trigonal Ca2MgO3 (P-3m1), (11-20) surface, film thickness 8.1 Å | sX-LDA | calculated lowest direct bandgap 3.203 eV
tetragonal ordered PuOI0.25Cl0.75 (I4mm) | SevenNet-0 (machine-learned potential) | Hill-averaged shear modulus GH 16.24 GPa | isotropic Young's modulus in the Voigt–Reuss–Hill (VRH) scheme 40.84 GPa | frequency of the highest optical mode at Γ in the computed cell 496.5 cm^-1 | ν (Hill average) 0.258 | longitudinal sound velocity vl (polycrystalline) 2.403 km s⁻¹ | aggregate shear-wave velocity VS 1.373 km s⁻¹
Ga2Al5GeSb8 (P1), close pair | r²SCAN | pair binding energy (negative = bound) -0.041 eV
orthorhombic LiGdO2 (Pnma) | HSE06 | largest local magnetic moment (spin contribution) 6.842 Bohr magnetons
orthorhombic AgCoF4 (Cmmm), (010) surface, film thickness 3.6 Å | PBEsol+U (remark: not the ground state) | largest local magnetic moment (spin contribution) 3.179 Bohr magnetons
triclinic Ca2AgTeO6 (P1) | HSE06 | density of states within about 0.4 eV of the Fermi energy 0.221 states/eV per atom
hexagonal Ta2Fe3Co (P63/mmc), (10-10) surface, film thickness 4.1 Å | PBEsol | surface formation energy 3.4 J/m^2
orthorhombic SrLaCo (Cmcm) | rMS-RPBEl | density of states within about 0.2 eV of the Fermi energy 1.096 states/eV per atom
trigonal Cd3Zn3S4Te2 (P3m1), neutral vacant Te site (VTe) (site 2 of 2), vs. pure elements, 36 atoms/cell | r²SCAN | formation energy E_f 3.3 eV
layered perovskite Sr2RuO4 (I4/mmm), P at the O position (PO) (next to 1 Ru), 1 in every 20 substituted | LDA | density of states within about 0.4 eV of the Fermi energy 0.584 states/eV per atom
FrCdI3 (C2/m), (001) surface, 6.1 Å film | r2SCAN+D3(BJ)-ATM | surface formation energy 0.1 J/m^2
cubic Au3TaSe4 (P-43m) | HSE06 | calculated maximum gap around the Fermi energy 1.262 eV | calculated energy of the lowest unoccupied state relative to the highest occupied state 1.262 eV
tetragonal Ru3NiAl4 (I4/mmm), neutral Ru-on-Ni antisite (RuNi), 32-site supercell | PBEsol | density of states within about 0.4 eV of the Fermi energy 0.550 states/eV per atom
orthorhombic Hf3Ti2In (Cmmm), (010) surface, film thickness 6.6 Å | HSE06 | calculated energy gap 0.0 eV
cubic CoSn (Pm-3m) | LDA | density of states within about 0.4 eV of the Fermi energy 0.861 states/eV per atom | spin polarization around the Fermi energy -27.68 % | largest local magnetic moment (spin contribution) 0.467 Bohr magnetons
tetragonal CaCoNiGe2 (I-4m2) | HSE06 | magnetic moment 0.3 μB per atom